{"formula": "NiAgCu2Al6", "sg": "Cm", "xc": "vdW-DF2", "N(E) within ~0.4 eV of E_F [states/eV per atom]": 0.259}
{"formula": "Hf2Ta3 (001)", "sg": "C2/m", "case": "thickness t = 11.6 Å", "xc": "DFT-HSE06", "N(E) within ~0.2 eV of E_F [states/eV per atom]": 0.807}